Simulation summary

According to DFT (r2SCAN), BaSr3O8 (Pmm2) has a median optical transition energy of 9.926 eV. At the r2SCAN+D3(BJ) level, C18H10Br2O2S2 (P21/c) shows a calculated VBM–CBM gap of 1.28 eV. At the DFT (r2SCAN) level, Na2BaBe2F8 (R-3m) (remark: doubtful) shows a directionally averaged hole effective mass (harmonic mean) of 3.933 m₀. According to hybrid DFT (HSE06), CaSbO3 (R-3) (applied [11-20]–[0001] shear of +1.5%) has a reflectance R at λ = 589 nm of 14.52 %, a refractive index at a wavelength of 589 nm of 2.231, an imaginary refractive index (589 nm) of 0.000, a refractive index at a wavelength of 193 nm of 2.311 and an imaginary refractive index (193 nm) of 0.735.